First-principles data

## Mg-Hf co-doped wurtzite AlN with 8.33% Mg and 8.33% Hf on the cation sites, (0001) film, biaxial strain ε = 0%, one quasi-random cation arrangement in an Al$_{40}$Mg$_{4}$Hf$_{4}$N$_{48}$ cell
r²SCAN results
remark: not checked against measurements
ε$_{⊥}$(0) relative to c at fixed strain: 8.34
static dielectric tensor component ε$_{33}$ at fixed strain: 10.79

## Li-Ti co-doped wurtzite AlN with 2.08% Li and 4.17% Ti on the cation sites, unstressed, disorder represented by a single Al$_{45}$Ti$_{2}$LiN$_{48}$ quasirandom cell
HSE06 results
ε$_{⊥}$(0) relative to c at fixed strain: 8.12
static dielectric tensor component ε$_{33}$ at fixed strain: 9.88